DFT results

formula, symmetry, method, result
lanthanum hafnium niobium oxide (LaHfNbO6), P-31c, r²SCAN, square root of the per-axis mean-square displacement (MSD) of La at 0 K 0.037 Å; square root of the per-axis mean-square displacement (MSD) of Hf at 0 K 0.031 Å; square root of the per-axis mean-square displacement (MSD) of Nb at 0 K 0.034 Å; square root of the per-axis mean-square displacement (MSD) of O at 0 K 0.057 Å
intermetallic Ca2Pt3Al9, Cmcm, r²SCAN, square root of the per-axis mean-square displacement (MSD) of Ca at 0 K 0.047 Å; square root of the per-axis mean-square displacement (MSD) of Pt at 0 K 0.029 Å; square root of the per-axis mean-square displacement (MSD) of Al at 0 K 0.050 Å
calcium bismuth phosphide (Ca3BiP), Pnma, r2SCAN+rVV10, square root of the per-axis mean-square displacement (MSD) of Ca at 0 K 0.059 Å; square root of the per-axis mean-square displacement (MSD) of Bi at 0 K 0.040 Å; square root of the per-axis mean-square displacement (MSD) of P at 0 K 0.052 Å
glauberite (CaNa2O8S2), -, r²SCAN, square root of the per-axis mean-square displacement (MSD) of Na at 0 K 0.072 Å; square root of the per-axis mean-square displacement (MSD) of Ca at 0 K 0.051 Å; square root of the per-axis mean-square displacement (MSD) of S at 0 K 0.045 Å; square root of the per-axis mean-square displacement (MSD) of O at 0 K 0.066 Å
lanthanum iodide (LaI), P63/mmc, r2SCAN+rVV10, square root of the per-axis mean-square displacement (MSD) of La at 0 K 0.037 Å; square root of the per-axis mean-square displacement (MSD) of I at 0 K 0.039 Å
C6FLi3N6O6Sr2, P63/m, r²SCAN, square root of the per-axis mean-square displacement (MSD) of Li at 0 K 0.088 Å; square root of the per-axis mean-square displacement (MSD) of Sr at 0 K 0.043 Å; square root of the per-axis mean-square displacement (MSD) of C at 0 K 0.051 Å; square root of the per-axis mean-square displacement (MSD) of O at 0 K 0.061 Å; square root of the per-axis mean-square displacement (MSD) of N at 0 K 0.057 Å; square root of the per-axis mean-square displacement (MSD) of F at 0 K 0.061 Å
iridium tin boride (Ir6Sn5B2), P-62m, r²SCAN, square root of the per-axis mean-square displacement (MSD) of Ir at 0 K 0.029 Å; square root of the per-axis mean-square displacement (MSD) of Sn at 0 K 0.034 Å; square root of the per-axis mean-square displacement (MSD) of B at 0 K 0.057 Å
HoCo3B2, P6/mmm, r²SCAN, square root of the per-axis mean-square displacement (MSD) of Ho at 0 K 0.031 Å; square root of the per-axis mean-square displacement (MSD) of Co at 0 K 0.037 Å; square root of the per-axis mean-square displacement (MSD) of B at 0 K 0.058 Å
Pd3V2S8, P-3m1, r2SCAN+rVV10, square root of the per-axis mean-square displacement (MSD) of Pd at 0 K 0.042 Å; square root of the per-axis mean-square displacement (MSD) of V at 0 K 0.045 Å; square root of the per-axis mean-square displacement (MSD) of S at 0 K 0.057 Å
Rb2S2, Immm, r2SCAN+rVV10, square root of the per-axis mean-square displacement (MSD) of Rb at 0 K 0.056 Å; square root of the per-axis mean-square displacement (MSD) of S at 0 K 0.067 Å
O6Si2Sn, C2/c, r²SCAN, square root of the per-axis mean-square displacement (MSD) of Sn at 0 K 0.031 Å; square root of the per-axis mean-square displacement (MSD) of Si at 0 K 0.040 Å; square root of the per-axis mean-square displacement (MSD) of O at 0 K 0.056 Å
Bi2O5P, C2/c, r²SCAN, square root of the per-axis mean-square displacement (MSD) of Bi at 0 K 0.034 Å; square root of the per-axis mean-square displacement (MSD) of P at 0 K 0.044 Å; square root of the per-axis mean-square displacement (MSD) of O at 0 K 0.068 Å
K3(CO3)F, R-3c, r²SCAN, square root of the per-axis mean-square displacement (MSD) of K at 0 K 0.062 Å; square root of the per-axis mean-square displacement (MSD) of C at 0 K 0.060 Å; square root of the per-axis mean-square displacement (MSD) of O at 0 K 0.075 Å; square root of the per-axis mean-square displacement (MSD) of F at 0 K 0.068 Å
lanthanum silver silicide (LaAg2Si2), I4/mmm, r²SCAN, square root of the per-axis mean-square displacement (MSD) of La at 0 K 0.035 Å; square root of the per-axis mean-square displacement (MSD) of Ag at 0 K 0.041 Å; square root of the per-axis mean-square displacement (MSD) of Si at 0 K 0.051 Å
AuPSi, R3m, r²SCAN, square root of the per-axis mean-square displacement (MSD) of Au at 0 K 0.042 Å; square root of the per-axis mean-square displacement (MSD) of Si at 0 K 0.047 Å; square root of the per-axis mean-square displacement (MSD) of P at 0 K 0.045 Å
MnCrSnO6, P42nm, r2SCAN+U, square root of the per-axis mean-square displacement (MSD) of Mn at 0 K 0.034 Å; square root of the per-axis mean-square displacement (MSD) of Cr at 0 K 0.035 Å; square root of the per-axis mean-square displacement (MSD) of Sn at 0 K 0.030 Å; square root of the per-axis mean-square displacement (MSD) of O at 0 K 0.052 Å
potassium lithium iron oxide (K2Li3FeO4), P21/c, r2SCAN+U, square root of the per-axis mean-square displacement (MSD) of K at 0 K 0.060 Å; square root of the per-axis mean-square displacement (MSD) of Li at 0 K 0.080 Å; square root of the per-axis mean-square displacement (MSD) of Fe at 0 K 0.040 Å; square root of the per-axis mean-square displacement (MSD) of O at 0 K 0.062 Å
copper cobalt iron fluoride (CuCoFeF6), P42nm, r2SCAN+U, square root of the per-axis mean-square displacement (MSD) of Cu at 0 K 0.043 Å; square root of the per-axis mean-square displacement (MSD) of Co at 0 K 0.042 Å; square root of the per-axis mean-square displacement (MSD) of Fe at 0 K 0.043 Å; square root of the per-axis mean-square displacement (MSD) of F at 0 K 0.065 Å
FMoTe3Ti, P3m1, r2SCAN+rVV10, square root of the per-axis mean-square displacement (MSD) of Ti at 0 K 0.048 Å; square root of the per-axis mean-square displacement (MSD) of Mo at 0 K 0.033 Å; square root of the per-axis mean-square displacement (MSD) of Te at 0 K 0.036 Å; square root of the per-axis mean-square displacement (MSD) of F at 0 K 0.082 Å
wurtzite-derived Mg2N3Sb, -, r²SCAN, square root of the per-axis mean-square displacement (MSD) of Mg at 0 K 0.050 Å; square root of the per-axis mean-square displacement (MSD) of Sb at 0 K 0.031 Å; square root of the per-axis mean-square displacement (MSD) of N at 0 K 0.053 Å
intermetallic YMgAl, P-62m, r²SCAN, square root of the per-axis mean-square displacement (MSD) of Y at 0 K 0.042 Å; square root of the per-axis mean-square displacement (MSD) of Mg at 0 K 0.059 Å; square root of the per-axis mean-square displacement (MSD) of Al at 0 K 0.055 Å
F5Sb, C2/c, r2SCAN+rVV10, square root of the per-axis mean-square displacement (MSD) of Sb at 0 K 0.038 Å; square root of the per-axis mean-square displacement (MSD) of F at 0 K 0.069 Å
Li4O6RhSb, C2, r²SCAN, square root of the per-axis mean-square displacement (MSD) of Li at 0 K 0.093 Å; square root of the per-axis mean-square displacement (MSD) of Rh at 0 K 0.030 Å; square root of the per-axis mean-square displacement (MSD) of Sb at 0 K 0.029 Å; square root of the per-axis mean-square displacement (MSD) of O at 0 K 0.053 Å
barium magnesium platinum oxide (Ba3MgPtO6), R-3c, r²SCAN, square root of the per-axis mean-square displacement (MSD) of Ba at 0 K 0.035 Å; square root of the per-axis mean-square displacement (MSD) of Mg at 0 K 0.052 Å; square root of the per-axis mean-square displacement (MSD) of Pt at 0 K 0.026 Å; square root of the per-axis mean-square displacement (MSD) of O at 0 K 0.058 Å